Computed values

Compound	Symmetry	Functional	Electrons per atom (filled shells, Os 5d)	Band centre from the Fermi level (filled shells, Os 5d) [eV]	Electrons per atom (filled shells, Si 3p)	Band centre from the Fermi level (filled shells, Si 3p) [eV]
Be4OsSi	#216	r2SCAN	7.1	-3.10	2.3	-5.47